DFT results

At the r²SCAN level, Ba$_3$Ag$_2$Au$_4$ intermetallic in C2/m shows a stiffness coefficient c$_{44}$ of 18.3 GPa, a stiffness coefficient c$_{55}$ of 18.8 GPa, a stiffness coefficient c$_{66}$ of 18.5 GPa, a stiffness coefficient c$_{15}$ of -9.3 GPa, a stiffness coefficient c$_{25}$ of -12.9 GPa and a stiffness coefficient c$_{35}$ of -9.7 GPa.
According to r²SCAN, La$_5$PdIn$_2$ intermetallic in Pbam has a stiffness coefficient c$_{44}$ of 25.6 GPa, a stiffness coefficient c$_{55}$ of 23.9 GPa and a stiffness coefficient c$_{66}$ of 14.8 GPa.